Computed values

Task: estimate the PBE+U result for Rb4Fe3ZnF12 in R-3m.
Answer: maximum spin magnetic moment on a single atom 3.780 Bohr magnetons